First-principles data

With LAK, we obtain for Pd$_{8}$SeS (space group P-4) a density of states within about 0.2 eV of the Fermi level of 0.477 states/eV per atom.